PET-OMat-S (machine-learned potential) predicts that Sn3Pd7 (space group C2/m) (+3% biaxial strain parallel to (001)) has a V/N of 17.4 A^3/atom. r2SCAN gives HgCu2SiS4 (space group I-42m) a V/N of 19.2 A^3/atom.